Calculated properties

Task: estimate the r2SCAN+rVV10 result for DyHI$_{2}$ (P6$_{3}$/mmc, hexagonal).
Answer: E$_{f}$ -1.4 eV per atom

Task: estimate the r2SCAN result for Hg$_{5}$SeS$_{4}$ (R3m, rhombohedral).
Answer: compression modulus 56 GPa

Q: What does r2SCAN+rVV10 give for K$_{2}$Ca(SeO$_{3}$)$_{2}$ (R$\bar{3}$, rhombohedral)?
A: The calculated direct band gap is 4.86 eV.

Q: What does PET-MAD, on structures that it relaxed and DFT didn't give for Mn$_{5}$In$_{2}$Si(114) surface (I4/mmm, tetragonal) (remark: on the second side of (114), next to In, Mn and Si)?
A: The MLIP energy of adjacent coadsorbed N$_{2}$ fragments (MLIP-relaxed structures) is -2.71 eV.